First-principles data

crystal; case; functional; remark; (+3/+2) charge transition level above the a-InGaZnO4 VBM [eV]
Si vacancy plus added H near the amorphous SiO2/amorphous InGaZnO4 interface; 1.8 Å into the amorphous SiO2 from interface 1; DFT-r2SCAN; "one site in one model; one charge is only metastable; the passivant doesn't stay bonded at the defect; includes a wider rearrangement of the stack; its depth differs with its charge; a broken-symmetry spin state; the same calculation in HSE06 missed its lab check"; -0.42